Calculated properties

a slab model of the antipolar orthorhombic Pbca Hf$_{0.5}$Zr$_{0.5}$O$_{2}$ (011) surface (free-standing, 7 cation layers) (indexed on a 10.0 × 5.2 × 5.1 Å cell, Hf and Zr in alternate planes, bare) was studied in LDA on r2SCAN+rVV10 geometries (remark: not checked against measurements), where its surface energy σ (mean of both faces) equals 1.97 J m⁻², its total energy relative to the bulk m-phase (P21/c) equals 668.0 meV per cation, its E(parent bulk) − E(monoclinic P21/c bulk) equals 26.8 meV per cation and its unsigned vacuum potential jump ΔV$_{vac}$ between opposite faces equals 0.03 eV.
Within harmonic transition-state theory on r2SCAN+rVV10//rev-vdW-DF2, dissociation of adsorbed SiH$_{3}$Cl into SiH$_{2}$Cl* and H* on Si-terminated CoSi$_{2}$(111) (remark: the same calculation in rev-vdW-DF2 missed its lab check on barriers; DFT didn't follow the whole path) is found to have a log10 of the forward rate constant in s⁻¹ at 200 °C of 10.4, a log10 of the forward rate constant in s⁻¹ at 300 °C of 10.8, a log10 of the forward rate constant in s⁻¹ at 400 °C of 11.1, a log10 of the site-normalized backward rate constant in s⁻¹ at unit coverages, 300 °C of 0.4 and a log10 of the probability of reaction per surface impingement from the gas at 300 °C of -1.9.
Within PBEsol ΔSCF on r2SCAN+rVV10 geometries, a C atom (bonded to H and 2 C; one of 2 alike) of intact adsorbed benzene on bare Si(100), with buckled dimers (p(2×2)) (coverage 0.85 per nm²) is found to have a BE(C 1s) relative to E$_{vac}$ of the surface prior to adsorption (single-line experimental calibration) of 289.11 eV.
aqueous-phase rupture of the Si–O linkage by H2O, facilitated by H$_{3}$PO$_{4}$, in hafnium silicate modeled as the cluster Si(OH)$_{3}$-OHf(OH)$_{3}$ (3 further explicit waters, etchant at 1 mol/L, associative path) was studied in ωB97M-V/SMD//B3LYP-D4 (remark: this method missed its lab check; includes the metal's uptake of water; the metal may hold too few waters; forms with a further bridge, which can be much lower, were left out), where its electronic energy of the product complex relative to the isolated reactants equals -161.8 kJ mol⁻¹.
An O atom (bonded to 1 In, 1 Ga and 1 Zn; 3.07 Å from the defect) at an O vacancy holding one H (charge +1; as H on metal; the missing O was bonded to 3 In and 1 Ga; nearest metals In at 1.9 Å, In at 2.2 Å, In at 2.6 Å, Ga at 2.7 Å and In at 3.8 Å) in amorphous In-Ga-Zn oxide (In:Ga:Zn = 3:2:1) was studied in LAK on r2SCAN geometries (remark: such values missed their lab check; a learned potential made the glass), where its ¹⁷O C_Q equals 5.05 MHz.
the aqueous cleavage of the Si-N bond of Si(NH2)2(OH)-NHSiH3 (a cluster model of silicon nitride) by H3PO4 with H3O⁺ (3 further explicit waters, etchant at 1 mol/L, its parts already together, associative path) was studied in ωB97M-V/C-PCM//B3LYP-D4 (remark: this method missed its lab check), where its free energy of the pre-reaction complex with respect to the isolated reactants at 25 °C equals -30.3 kJ mol⁻¹, its Gibbs free energy of the first transition state (Si-O bond formation) relative to the separated reactants at 25 °C equals -33.2 kJ mol⁻¹, its Gibbs energy change from the separated reactants to the first intermediate (adduct) at 25 °C equals -98.2 kJ mol⁻¹, its free energy of the hydrogen-transfer transition state TS2 with respect to the isolated reactants at 25 °C equals -34.4 kJ mol⁻¹, its ΔG of the second intermediate vs. separated reactants (adduct, 25 °C) equals -63.8 kJ mol⁻¹ and its relative Gibbs energy of the third transition state (hydrogen transfer, 25 °C, separated reactants = 0) equals -47.3 kJ mol⁻¹.
Within r2SCAN+rVV10, an unsupported (001) nanosheet comprising 8 cationic layers of orthorhombic Pca21-HfO$_{2}$ (polar axis c, bare, faces named by its polarization as cut) (remark: not checked against measurements; the film left that phase as it relaxed, and what it became depends on the search) is found to have an effective coordination number (ECN) in cation layer 7, counting from the positively polarised face of 6.4 and an effective coordination number (ECN) in cation layer 8, counting from the positively polarised face of 4.9.
the reaction Rh(MeCp)(chd)* → Rh(chd)* + (MeCp)* on Rh(211) (chd: 1,3-cyclohexadiene) was studied in rev-vdW-DF2 (remark: this method missed its lab check; no saddle, as the path falls straight to the products), where its barrier along the proposed path, relative to the adsorbed reactant equals 0.12 eV and its E$_{a}$,app along the proposed path (gas-phase reactant as reference) equals -3.03 eV.
F on O's site in amorphous InGaZnO4 (at an O site originally bonded to Ga at 1.92 Å, Zn at 2.00 Å, Ga at 2.11 Å, In at 2.25 Å) was studied in DD-PBE0 (remark: a learned potential made the glass; not checked against measurements; one site in one model), where its O-vacancy filling reaction energy vs. ½F$_{2}$ (q$_{empty}$ = 0, q$_{filled}$ = +1, E$_{F}$ at CBM, favorable below zero) equals -4.77 eV and its O-vacancy filling reaction energy vs. ½F$_{2}$ (q$_{empty}$ = +2, q$_{filled}$ = +1, E$_{F}$ at CBM, favorable below zero) equals -5.19 eV.
Within PBEsol on r2SCAN geometries, Pd migration by the vacancy mechanism in RuAl [Pm-3m] (on Ru's site, paired with a vacancy of Ru, rich limits set by the pure elements or spontaneous vacancies, ignoring other compounds) (remark: the same calculation in r2SCAN missed its lab check; diffusion in real samples may be far faster) is found to have a diffusion activation energy at the equilibrium vacancy concentration under Ru-rich conditions of 4.10 eV and a diffusion activation energy at the equilibrium vacancy concentration under Al-rich conditions of 2.85 eV.
Within rev-vdW-DF2, the dissociation of adsorbed Al(N(CH$_{3}$)$_{3}$) into Al* and N(CH$_{3}$)$_{3}$* on Cu(111) is found to have an aluminum-nitrogen distance in the activated complex (bond being broken) of 3.37 Å, an imaginary frequency of the transition state (magnitude, rigid slab) of 55 cm-1, a q$_{Bader}$(ads) at the TS of 0.81 e and a zero-point energy correction to the forward activation energy of -0.07 eV.
Within PBEsol + Boltzmann transport with a constant relaxation time, Ni$_{8}$Bi$_{8}$SI [P4] (r2SCAN structure) (remark: the same calculation in r2SCAN missed its lab check on Hall coefficients for a constant mean free path; a component's sign depends on the scattering that is assumed; so anisotropic that a polycrystal's value can lie far from the mean) is found to have an initial slope dρ_H/dB of the ordinary Hall resistivity for B ∥ a at 295 K (negative if electron-like) of -1.85 ×10⁻¹⁰ m³/C, an ordinary weak-field Hall coefficient at 295 K with the field along the c axis (negative for electron-like carriers) of -15.0 ×10⁻¹⁰ m³/C and a direction-averaged initial slope dρ_H/dB of the ordinary Hall resistivity at 295 K (negative if electron-like) of -6.23 ×10⁻¹⁰ m³/C.
Ga on Al's site at the threading edge (a-type) dislocation in aluminium nitride (AlN) [P6$_{3}$mc] (Burgers vector 1/3⟨11-20⟩, line along [0001], glide plane (1-100), core structure: 4 ring, one defect per 10.0 Å of line) was studied in HSE06 on r2SCAN geometries (remark: not checked against measurements), where its stable q (core site, E$_{F}$ − E$_{V}$ = E$_{g}$/2) equals 0.00 e, its stable q (bulk site, E$_{F}$ − E$_{V}$ = E$_{g}$/2) equals 0.00 e and its (0/-1) transition level above the bulk valence band maximum for the defect at the dislocation core equals 3.50 eV.
Within transition-state theory on r2SCAN+rVV10, the reaction C3H9Si* + H2 → C3H10Si + H* at a full inhibitor layer of (dimethylamino)trimethylsilane (bound by SiMe3(NMe2) + H* → SiC3H9* + C2H7N; 3.4 per nm²) on amorphous TiO$_{2}$ surface bearing 4.1 OH groups per nm² (1.46 nm² cell, gas at 10 Pa) (remark: this method missed its lab check on layers' densities and losses; one patch of a glass that a learned potential made; with estimated vibrations) is found to have a common logarithm of the net per-site reaction rate in s⁻¹ at 150 °C, competition from other reactions ignored of -24.2, a common logarithm of the net per-site reaction rate in s⁻¹ at 250 °C, competition from other reactions ignored of -19.1, a common logarithm of the net per-site reaction rate in s⁻¹ at 350 °C, competition from other reactions ignored of -15.6 and a common logarithm of the net per-site reaction rate in s⁻¹ at 450 °C, competition from other reactions ignored of -13.1.
Within r2SCAN-D4//ωB97X-D3(BJ), gaseous GaMe2(StBu) (name: (tert-butanethiolato)dimethylgallium) (remark: not checked against measurements) is found to have a vertical ionization energy of 8.48 eV, an AIE of 7.92 eV, an adiabatic electron affinity of 0.29 eV and an anion VDE of 1.30 eV.
The reaction Hf(NMe2)4 → C8H23HfN4* + H* (by C-H scission; Hf(NMe2)4 = tetrakis(dimethylamido)hafnium) at a full inhibitor layer of aniline (bound by aniline → C6H6N* + ½ H2; 2.6 per nm²), less one molecule per cell, on clean (110) surface of molybdenum (1.54 nm² cell) was studied in optB88-vdW//r2SCAN+rVV10 (remark: not checked against measurements), where its ΔE$_{TS}$ (vs. separated reactants) equals -0.53 eV, its barrier height measured from the adsorbed state equals 0.62 eV, its ΔE‡ shift of the TS level by the inhibitor (inhibited − uninhibited, best site on each) equals 2.24 eV and its reaction energy with the products still adsorbed, referenced to the separated reactants equals -1.68 eV.